* Ag₂AuSn (P3m1, trigonal): WC (remark: doubtful) electronic density of states near the Fermi level (within about 0.2 eV) 0.303 states/eV per atom
* Ti₃W₄ (Fmmm, orthorhombic), uniaxially strained by +1.6% along [001]: DFT (PBEsol) electronic density of states near the Fermi level (within about 0.2 eV) 1.211 states/eV per atom
* Zr₂MoN₃ (P3̄m1, trigonal): DFT (PBE) electronic density of states near the Fermi level (within about 0.2 eV) 0.522 states/eV per atom
* Mg5Al3 (C2): DFT (PBEsol) electronic density of states near the Fermi level (within about 0.2 eV) 0.428 states/eV per atom
* Ag2CuAl2 (Immm), -1% biaxial strain in the (001) plane: DFT (PBE) electronic density of states near the Fermi level (within about 0.2 eV) 0.294 states/eV per atom, total energy per atom referenced to zero strain 1.816 meV atom⁻¹, mean in-plane normal stress in the tension-positive convention -1.672 GPa
* NbVSi₂ (Immm, orthorhombic): vdW-DF-cx electronic density of states near the Fermi level (within about 0.2 eV) 0.621 states/eV per atom, Fermi velocity averaged over the Fermi surface 5.363 10⁵ m/s
* CoPt₂Si₆ (P3̄m1, trigonal): DFT (LDA) electronic density of states near the Fermi level (within about 0.2 eV) 0.182 states/eV per atom
* RbSr₃AsSe₂ (P4/mmm, tetragonal), -2% (001) biaxial strain: AM05 electronic density of states near the Fermi level (within about 0.2 eV) 0.234 states/eV per atom, total energy per atom referenced to zero strain 6.949 meV atom⁻¹, mean in-plane normal stress in the tension-positive convention -1.559 GPa